BaGa2O7B2 (R32), (10-14) surface, outermost layer O, subsurface Ga, O and O, from the bulk band edges by HSE => ionization energy 7.21 eV
Zr3HfO8 (I-42m), (001) surface, outermost layer 2 O, subsurface HfZr, from the bulk band edges by r²SCAN => ionization energy 8.24 eV
Cd3MgTe4 (Amm2), (001) surface, outermost layer a half-occupied layer of Cd, subsurface 2 Te, from the bulk band edges by r²SCAN+rVV10 => ionization energy 5.47 eV
Au2BaS2 (I41/amd), (001) surface, outermost layer a half-occupied layer of Au, subsurface BaS2, from the bulk band edges by r²SCAN+rVV10 => ionization energy 4.70 eV
Ga3O7P (R3m), (11-20) surface, outermost layer GaO, subsurface O, from the bulk band edges by HSE => ionization energy 9.29 eV
In3AsSe2S (Pmn21), (010) surface, ending in InAs over InS, from the bulk band edges by r²SCAN+rVV10 => ionization energy 4.83 eV
Zn2InPN4 (Pmn21), (010) surface, ending in Zn2N2 over N, from the bulk band edges by r²SCAN => ionization energy 5.47 eV
NH4BPO4F (P213), (210) surface, outermost layer a half-occupied layer of F, subsurface HB2O, from the bulk band edges by HSE => ionization energy 8.44 eV
InCuAgF6 (C2/c), (001) surface, outermost layer a half-occupied layer of Ag, subsurface F, from the bulk band edges by r²SCAN => ionization energy 6.21 eV
BiY3O7 (P-1), (010) surface, outermost layer 3 O, subsurface Y, from the bulk band edges by HSE => ionization energy 7.05 eV
Sr2MgWO6 (I4/m), (100) surface, ending in O over O, from the bulk band edges by r²SCAN => ionization energy 6.56 eV
WNiLaNaO6 (P21/m), (001) surface, outermost layer a half-occupied layer of Na2O2, subsurface WO2, from the bulk band edges by HSE => ionization energy 6.18 eV